{"compound": "α-quartz silica", "space_group": "P3₂21, no. 154", "system": "silicon-site cadmium (Cd_Si), net spin 0 μB at charge 0 and 1 μB at charge -1", "method": "HSE06", "remark": "it has rearranged away from the named sites; a lower electronic state was found; the carrier changes its orbital on the way; one vibration describes it poorly; such barriers missed their lab check, and real ones can be far lower", "Marcus-theory energy barrier to electron capture, initial charge 0 [eV]": 0.10, "E_b,p (classical, CC diagram, q = -1 before capture) [eV]": 0.02, "Marcus hole-capture barrier, q = -1 [eV]": 0.05}
{"compound": "monoclinic ZrO2", "space_group": "P21/c", "system": "Cr on Zr's site, net spin 0 μB at charge +2 and 1 μB at charge +1", "method": "r²SCAN", "remark": "the same atoms are lower as another defect; the spin is unsure; a lower electronic state was found; such barriers missed their lab check, and real ones can be far lower", "Marcus-theory energy barrier to electron capture, initial charge +2 [eV]": 2.19}
{"compound": "diamond cubic Si", "space_group": "Fd-3m", "system": "Al on Si's site next to a vacancy of Si, net spin 2 μB at charge -1 and 1 μB at charge -2", "method": "HSE06", "remark": "the spin is unsure; it has rearranged away from the named sites; other motions may carry the capture; such barriers missed their lab check, and real ones can be far lower", "Marcus hole-capture barrier, q = -2 [eV]": 1.75}
{"compound": "gallium nitride", "system": "gallium vacancy (V_Ga), net spin 2 μB at charge -1 and 1 μB at charge -2", "method": "HSE06", "remark": "the carrier changes its orbital on the way; such barriers missed their lab check, and real ones can be far lower", "Marcus-theory energy barrier to electron capture, initial charge -1 [eV]": 0.32, "Marcus hole-capture barrier, q = -2 [eV]": 0.75}
{"compound": "α-alumina", "system": "oxygen-site sulfur (S_O), net spin 0 μB at charge +4 and 1 μB at charge +3", "method": "HISS", "remark": "it has rearranged away from the named sites; one charge is never the lowest (negative U); an unsure charge correction; the carrier changes its orbital on the way; such barriers missed their lab check, and real ones can be far lower", "Marcus-theory energy barrier to electron capture, initial charge +4 [eV]": 0.50, "E_b,p (classical, CC diagram, q = +3 before capture) [eV]": 0.17, "Marcus hole-capture barrier, q = +3 [eV]": 0.25}
{"compound": "monoclinic HfO2", "system": "technetium on the hafnium site, net spin 2 μB at charge +1 and 3 μB at charge 0", "method": "DD-r2SCAN", "remark": "such barriers missed their lab check, and real ones can be far lower", "Marcus-theory energy barrier to electron capture, initial charge +1 [eV]": 1.45}
{"compound": "4H-silicon carbide", "system": "boron at an interstitial site (Bᵢ), net spin 0 μB at charge +3 and 1 μB at charge +2, in a metastable form at charge +3", "method": "HISS", "remark": "such barriers missed their lab check, and real ones can be far lower", "Marcus-theory energy barrier to electron capture, initial charge +3 [eV]": 1.88, "E_b,p (classical, CC diagram, q = +2 before capture) [eV]": 0.09, "Marcus hole-capture barrier, q = +2 [eV]": 0.10}
{"compound": "zinc blende boron arsenide", "system": "boron vacancy (V_B), net spin 2 μB at charge -1 and 1 μB at charge -2", "method": "r²SCAN", "remark": "the spin is unsure; the carrier changes its orbital on the way; such barriers missed their lab check, and real ones can be far lower", "Marcus-theory energy barrier to electron capture, initial charge -1 [eV]": 0.51}
{"compound": "carbon", "space_group": "Fd3̄m, no. 227", "system": "arsenic at a substitutional site (As_C), net spin 0 μB at charge +1 and 1 μB at charge 0", "method": "r²SCAN", "remark": "the carrier changes its orbital on the way; depends on the cell's size; such barriers missed their lab check, and real ones can be far lower", "Marcus-theory energy barrier to electron capture, initial charge +1 [eV]": 0.00}
{"compound": "β-Ga2O3", "space_group": "C2/m", "system": "Te on O's site, on the O site with 3 Ga neighbours at a mean 1.91 Å, net spin 0 μB at charge +2 and 1 μB at charge +1", "method": "r²SCAN", "remark": "a lower electronic state was found; one charge is never the lowest (negative U); the host also self-traps holes; from an extrapolated curve; such barriers missed their lab check, and real ones can be far lower", "Marcus hole-capture barrier, q = +1 [eV]": 0.01}
{"compound": "beta-Si3N4", "space_group": "P63/m", "system": "Mg on Si's site, net spin 1 μB at charge -1 and 0 μB at charge -2", "method": "HISS", "remark": "such barriers missed their lab check, and real ones can be far lower", "Marcus hole-capture barrier, q = -2 [eV]": 0.20}
{"compound": "zinc-blende SiGe", "space_group": "F-43m", "system": "Ni on Si's site, an ordered alloy, net spin 1 μB at charge -1 and 2 μB at charge -2", "method": "r²SCAN", "remark": "the spin is unsure; other motions may carry the capture; the carrier changes its orbital on the way; such barriers missed their lab check, and real ones can be far lower", "Marcus hole-capture barrier, q = -2 [eV]": 1.11}
{"compound": "gallium arsenide", "system": "gallium-site platinum (Pt_Ga), net spin 1 μB at charge 0 and 0 μB at charge -1", "method": "DD-r2SCAN", "remark": "the spin is unsure; a lower electronic state was found; such barriers missed their lab check, and real ones can be far lower", "Marcus-theory energy barrier to electron capture, initial charge 0 [eV]": 0.29, "Marcus hole-capture barrier, q = -1 [eV]": 0.53}
{"compound": "HfZrO4", "space_group": "Pc", "system": "Mg on Hf's site, net spin 1 μB at charge +1 and 0 μB at charge 0, in a metastable form at charge 0", "method": "DD-r2SCAN", "remark": "the same atoms are lower as another defect; from an extrapolated curve; such barriers missed their lab check, and real ones can be far lower", "Marcus-theory energy barrier to electron capture, initial charge +1 [eV]": 2.22}